DFT results

DFT (r2SCAN) predicts that Pt6MnW in P4/mmm has a plasma energy of 2.63 eV, a Fermi velocity v_F (rms) of 2.67 ×10⁵ m/s, a bulk resistivity × electron mean free path of 21.9 ×10⁻¹⁶ Ω m², a plasma frequency along the direction where it is lowest of 2.13 eV, a largest principal plasma frequency of 2.84 eV and a ρλ product along the best axis of 18.5 ×10⁻¹⁶ Ω m². DFT (r2SCAN) predicts that Ag2LaSi2 in I4/mmm has a plasma energy of 4.30 eV, a Fermi velocity v_F (rms) of 7.42 ×10⁵ m/s, a bulk resistivity × electron mean free path of 20.6 ×10⁻¹⁶ Ω m², a plasma frequency along the direction where it is lowest of 4.14 eV, a largest principal plasma frequency of 4.38 eV and a ρλ product along the best axis of 19.0 ×10⁻¹⁶ Ω m². DFT (r2SCAN) predicts that PtCu2Au in P4/mmm has a plasma energy of 6.55 eV, a Fermi velocity v_F (rms) of 9.25 ×10⁵ m/s, a bulk resistivity × electron mean free path of 11.2 ×10⁻¹⁶ Ω m², a plasma frequency along the direction where it is lowest of 6.34 eV, a largest principal plasma frequency of 6.93 eV and a ρλ product along the best axis of 9.98 ×10⁻¹⁶ Ω m². DFT (r2SCAN) gives ZrPd8Cu2 in C2/m a plasma energy of 3.34 eV, a Fermi velocity v_F (rms) of 3.78 ×10⁵ m/s, a bulk resistivity × electron mean free path of 20.3 ×10⁻¹⁶ Ω m², a plasma frequency along the direction where it is lowest of 3.12 eV, a largest principal plasma frequency of 3.63 eV and a ρλ product along the best axis of 17.9 ×10⁻¹⁶ Ω m². r2SCAN+rVV10 predicts that PtTaTe2 in P21/c has a plasma energy of 1.75 eV, a Fermi velocity v_F (rms) of 2.29 ×10⁵ m/s, a bulk resistivity × electron mean free path of 40.9 ×10⁻¹⁶ Ω m², a plasma frequency along the direction where it is lowest of 1.48 eV, a largest principal plasma frequency of 2.03 eV and a ρλ product along the best axis of 33.3 ×10⁻¹⁶ Ω m². DFT (r2SCAN) gives Cu2Au2Ga in C2/c a plasma energy of 6.49 eV, a Fermi velocity v_F (rms) of 9.36 ×10⁵ m/s, a bulk resistivity × electron mean free path of 11.7 ×10⁻¹⁶ Ω m², a plasma frequency along the direction where it is lowest of 6.02 eV, a largest principal plasma frequency of 7.22 eV and a ρλ product along the best axis of 9.92 ×10⁻¹⁶ Ω m². r2SCAN+rVV10 gives AgPt3Ba8 in R-3m a plasma energy of 2.45 eV, a Fermi velocity v_F (rms) of 3.84 ×10⁵ m/s, a bulk resistivity × electron mean free path of 34.1 ×10⁻¹⁶ Ω m² and a current spin polarisation P of -1 %. DFT (r2SCAN) predicts that MgCoP in Pnma has a plasma energy of 3.41 eV, a Fermi velocity v_F (rms) of 3.73 ×10⁵ m/s, a bulk resistivity × electron mean free path of 16.8 ×10⁻¹⁶ Ω m², a plasma frequency along the direction where it is lowest of 1.78 eV, a largest principal plasma frequency of 4.62 eV and a ρλ product along the best axis of 9.07 ×10⁻¹⁶ Ω m². DFT (r2SCAN) gives MnPt5Ge in P4/mmm a plasma energy of 5.20 eV, a Fermi velocity v_F (rms) of 5.44 ×10⁵ m/s, a bulk resistivity × electron mean free path of 11.5 ×10⁻¹⁶ Ω m², a plasma frequency along the direction where it is lowest of 4.76 eV, a largest principal plasma frequency of 5.40 eV and a ρλ product along the best axis of 10.9 ×10⁻¹⁶ Ω m². DFT (r2SCAN) predicts that Au12Sr in I4/mmm has a plasma energy of 5.19 eV, a Fermi velocity v_F (rms) of 9.20 ×10⁵ m/s, a bulk resistivity × electron mean free path of 17.8 ×10⁻¹⁶ Ω m², a plasma frequency along the direction where it is lowest of 4.68 eV, a largest principal plasma frequency of 5.42 eV and a ρλ product along the best axis of 16.9 ×10⁻¹⁶ Ω m². DFT (r2SCAN) predicts that La2Pt6AlB in I4mm has a plasma energy of 3.45 eV, a Fermi velocity v_F (rms) of 7.40 ×10⁵ m/s, a bulk resistivity × electron mean free path of 31.6 ×10⁻¹⁶ Ω m², a plasma frequency along the direction where it is lowest of 3.44 eV, a largest principal plasma frequency of 3.45 eV and a ρλ product along the best axis of 30.7 ×10⁻¹⁶ Ω m². DFT (r2SCAN) gives AuAg4Ba7 in Cm a plasma energy of 1.97 eV, a Fermi velocity v_F (rms) of 3.02 ×10⁵ m/s, a bulk resistivity × electron mean free path of 40.8 ×10⁻¹⁶ Ω m², a plasma frequency along the direction where it is lowest of 1.84 eV, a largest principal plasma frequency of 2.17 eV and a ρλ product along the best axis of 34.3 ×10⁻¹⁶ Ω m². DFT (r2SCAN) gives Ag4As in I4/m a plasma energy of 4.87 eV, a Fermi velocity v_F (rms) of 6.82 ×10⁵ m/s, a bulk resistivity × electron mean free path of 15.9 ×10⁻¹⁶ Ω m², a plasma frequency along the direction where it is lowest of 4.17 eV, a largest principal plasma frequency of 5.18 eV and a ρλ product along the best axis of 14.7 ×10⁻¹⁶ Ω m². DFT (r2SCAN) predicts that ScMgNiRh in F-43m has a plasma energy of 3.79 eV, a Fermi velocity v_F (rms) of 4.75 ×10⁵ m/s and a bulk resistivity × electron mean free path of 18.1 ×10⁻¹⁶ Ω m². DFT (r2SCAN) predicts that PtPdRhSc in Pmmm has a plasma energy of 5.36 eV, a Fermi velocity v_F (rms) of 4.11 ×10⁵ m/s, a bulk resistivity × electron mean free path of 7.56 ×10⁻¹⁶ Ω m², a plasma frequency along the direction where it is lowest of 5.12 eV, a largest principal plasma frequency of 5.51 eV and a ρλ product along the best axis of 6.86 ×10⁻¹⁶ Ω m². DFT (r2SCAN) predicts that PdRu4Ti5 in P4/mmm has a plasma energy of 3.65 eV, a Fermi velocity v_F (rms) of 3.24 ×10⁵ m/s, a bulk resistivity × electron mean free path of 13.9 ×10⁻¹⁶ Ω m², a plasma frequency along the direction where it is lowest of 3.34 eV, a largest principal plasma frequency of 3.79 eV and a ρλ product along the best axis of 12.4 ×10⁻¹⁶ Ω m². DFT (r2SCAN) predicts that BaCoIrP2 in I-4m2 has a plasma energy of 4.10 eV, a Fermi velocity v_F (rms) of 4.75 ×10⁵ m/s, a bulk resistivity × electron mean free path of 14.7 ×10⁻¹⁶ Ω m², a plasma frequency along the direction where it is lowest of 3.73 eV, a largest principal plasma frequency of 4.28 eV and a ρλ product along the best axis of 13.6 ×10⁻¹⁶ Ω m². DFT (r2SCAN) predicts that Zr4AuGa3 in Pmm2 has a plasma energy of 3.33 eV, a Fermi velocity v_F (rms) of 3.25 ×10⁵ m/s, a bulk resistivity × electron mean free path of 15.4 ×10⁻¹⁶ Ω m², a plasma frequency along the direction where it is lowest of 1.88 eV, a largest principal plasma frequency of 4.40 eV and a ρλ product along the best axis of 9.10 ×10⁻¹⁶ Ω m². r2SCAN+rVV10 gives TaTi2S6 in P-31m a plasma energy of 2.88 eV, a Fermi velocity v_F (rms) of 3.94 ×10⁵ m/s, a bulk resistivity × electron mean free path of 24.6 ×10⁻¹⁶ Ω m², a plasma frequency along the direction where it is lowest of 1.19 eV, a largest principal plasma frequency of 3.42 eV and a ρλ product along the best axis of 17.6 ×10⁻¹⁶ Ω m². DFT (r2SCAN) predicts that CdYbP2O7 in P-1 has a plasma energy of 1.11 eV, a Fermi velocity v_F (rms) of 1.19 ×10⁵ m/s, a bulk resistivity × electron mean free path of 130 ×10⁻¹⁶ Ω m², a plasma frequency along the direction where it is lowest of 1.00 eV, a largest principal plasma frequency of 1.17 eV and a ρλ product along the best axis of 118 ×10⁻¹⁶ Ω m². DFT (r2SCAN) gives Fe2Si in Pnma a plasma energy of 4.63 eV, a Fermi velocity v_F (rms) of 4.35 ×10⁵ m/s, a bulk resistivity × electron mean free path of 11.9 ×10⁻¹⁶ Ω m², a plasma frequency along the direction where it is lowest of 4.01 eV, a largest principal plasma frequency of 5.43 eV and a ρλ product along the best axis of 9.12 ×10⁻¹⁶ Ω m². r2SCAN+rVV10 gives BiY3Se2 in P-3m1 a plasma energy of 3.55 eV, a Fermi velocity v_F (rms) of 5.49 ×10⁵ m/s, a bulk resistivity × electron mean free path of 23.1 ×10⁻¹⁶ Ω m², a plasma frequency along the direction where it is lowest of 2.83 eV, a largest principal plasma frequency of 3.86 eV and a ρλ product along the best axis of 19.6 ×10⁻¹⁶ Ω m². DFT (r2SCAN) gives Zn2Pd9Mn in P4/mmm a plasma energy of 4.01 eV, a Fermi velocity v_F (rms) of 3.08 ×10⁵ m/s, a bulk resistivity × electron mean free path of 11.4 ×10⁻¹⁶ Ω m², a plasma frequency along the direction where it is lowest of 3.37 eV, a largest principal plasma frequency of 4.30 eV and a ρλ product along the best axis of 10.1 ×10⁻¹⁶ Ω m². DFT (r2SCAN) predicts that PdNiLa2 in Amm2 has a plasma energy of 4.58 eV, a Fermi velocity v_F (rms) of 5.14 ×10⁵ m/s, a bulk resistivity × electron mean free path of 12.4 ×10⁻¹⁶ Ω m², a plasma frequency along the direction where it is lowest of 3.78 eV, a largest principal plasma frequency of 5.17 eV and a ρλ product along the best axis of 9.60 ×10⁻¹⁶ Ω m².